First-principles data

| crystal | symmetry | theory | result |
|---|---|---|---|
| NaCdPO₄ | Pnma | r²SCAN | calculated band gap 3.75 eV |
| Hf₂MoZn | P4/mmm | r²SCAN | nearest neighbours (Hf–Mo) 2.86 Å; nearest neighbours (Hf–Zn) 2.86 Å |
| AuTi₃S₆ | R-3 | r²SCAN | unscreened plasma energy of free electrons 2.15 eV; least unscreened plasma energy over polarisations 1.37 eV; lowest plasmon 20.02 eV; sunlight absorbed by an opaque piece 62 %; daylight through a 10 nm film 41 %; width of hyperbolic range 0.00 eV |
| La₂MgPd₃Sn₄ | P-4m2 | r²SCAN | electrons per atom (filled shells, La 5d) 2.1; band centre from the Fermi level (filled shells, La 5d) -2.09 eV; electrons per atom (filled shells, La 4f) 0.2; band centre from the Fermi level (filled shells, La 4f) -1.47 eV; electrons per atom (filled shells, Pd 4d) 9.3; band centre from the Fermi level (filled shells, Pd 4d) -3.29 eV |
| EuGd(PO4)2 | I-4m2 | r²SCAN | site moments (Eu) 5.96 μB; site moments (Gd) 6.89 μB |
| NbPd₇ | I4/mmm | r²SCAN | nearest neighbours (Nb–Pd) 2.73 Å; nearest neighbours (Pd–Pd) 2.73 Å |
| NiAs₂O₄ | P4₂/mbc | r²SCAN+U | calculated band gap 3.17 eV |
| langasite-type La₃Zn₃Ge₂SbO₁₄ | - | r²SCAN | gap slope with pressure 12.5 meV/GPa; calculated gap slope with log volume -1.45 eV; calculated least direct gap slope with log volume -1.03 eV; hydrostatic bulk modulus 117 GPa |
| MnScO3 | P63cm | r²SCAN+U | bulk over shear modulus 2.40; longitudinal sound speed 8.10 km/s; transverse sound speed 4.19 km/s; mean sound speed 4.69 km/s; Debye temperature 628 K; minimum lattice thermal conductivity 1.9 W/(m K) |
| Ba₃PbSn₂O₉ | P-3m1 | r²SCAN | electron density of states mass 0.13 m_e; effective density of conduction states at 300 K 1.1e+18 per cm³; distance to the next conduction band 4.72 eV; hole mass 2.1 m_e; hole density of states mass 6.6 m_e; effective density of valence states at 300 K 4.3e+20 per cm³ |
| Hf₂Pd₂GaSb | I-42d | r²SCAN | nearest neighbours (Hf–Pd) 2.64 Å; nearest neighbours (Pd–Ga) 2.69 Å; nearest neighbours (Pd–Sb) 2.71 Å |
| Sc₆Rh₅Cu | Immm | r²SCAN | width of hyperbolic range 0.00 eV; mean interband ε2 from 800 to 2500 nm 40 |
| BaSn₂S₃ | Pm | r²SCAN+rVV10 | electrons per atom (filled shells, Ba 5p) 6.0; band centre from the valence band top (filled shells, Ba 5p) -12.82 eV; electrons per atom (filled shells, Sn 5s) 1.8; band centre from the valence band top (filled shells, Sn 5s) -5.89 eV; electrons per atom (filled shells, Sn 5p) 1.9; electrons per atom (filled shells, S 3p) 4.9 |
| Rb₂Pa(BO₃)₂ | R-3m | r²SCAN | volume 15.3 Å³/atom |
| RbLiO | Pnma | r²SCAN | electron mass (along c) 0.37 m_e; electron mass (along b) 0.47 m_e; electron mass (along a) 0.48 m_e |
| LaPd₆Au | P4/mmm | r²SCAN | states at Fermi level with spin-orbit coupling 0.57 per eV per atom |
| CrSbO₂F₆ | P-1 | r²SCAN+U+rVV10 | energy above hull 134 meV/atom; density 4.22 g/cm³; formation energy with spin-orbit coupling -2.165 eV/atom |
| Pb₂AcPaS₆ | R3 | r²SCAN+rVV10 | hole mass (in the ab plane) 1.2 m_e; hole mass (along c) 3.1 m_e |
| Ta₃Fe₂Ru | P4/mmm | r²SCAN | shear modulus 87.6 GPa; Young's modulus 233 GPa; Poisson ratio 0.33; density 14.1 g/cm³; hydrostatic bulk modulus 232 GPa; universal anisotropy index 0.08 |
| Zr₃Pd₂PtGa₃ | P-6 | r²SCAN | electrons per atom (filled shells, Ga 4s) 1.2; band centre from the Fermi level (filled shells, Ga 4s) -6.87 eV; electrons per atom (filled shells, Ga 4p) 2.4; band centre from the Fermi level (filled shells, Ga 4p) -2.90 eV |
| Rb₂BaSnTe₄ | I-42m | r²SCAN+rVV10 | electron density of states mass 0.41 m_e; effective density of conduction states at 300 K 6.5e+18 per cm³; distance to the next conduction band 1.54 eV; hole mass 1.3 m_e; hole density of states mass 1.6 m_e; effective density of valence states at 300 K 4.9e+19 per cm³ |
| HfRh₂Si₂ | I4/mmm | r²SCAN | field gradient Vzz (Hf) -5.74 ×10²¹ V/m²; field gradient's asymmetry (Hf) 0.00; quadrupole coupling size (Hf) 468 MHz; highest NQR line (Hf) 100 MHz; field gradient Vzz (Rh) 2.36 ×10²¹ V/m²; field gradient's asymmetry (Rh) 0.00 |
| CaFeP2O7 | P-1 | r²SCAN+U shifted to the HSE06 gap | refractive index at 589 nm (at 19° from c) 1.70; refractive index at 589 nm (at 12° from b) 1.71; refractive index at 589 nm (at 15° from a) 1.73 |
| PbGa₂S₄ | Fddd | r²SCAN shifted to the HSE06 gap | refractive index at long wavelengths 2.55; electronic permittivity 6.51; refractive index at 589 nm 2.72; birefringence at long wavelengths 0.072; birefringence at 589 nm 0.086; Abbe number 12 |